DFT results

With r2SCAN meta-GGA, we obtain for KSb (P2$_{1}$/c) a theoretical density of 3.46 g/cm^3, a decomposition energy (negative if stable) of -40 meV per atom and an E$_{coh}$ per atom of 2.28 eV per atom. When it is measured, the density is 3.52 g/cm³ (X-ray).
With HSE06 hybrid DFT, we obtain for NaSmO$_{2}$ (I4$_{1}$/amd) (remark: 4f moments left out) a magnetic moment of 0.00 Bohr magnetons per atom.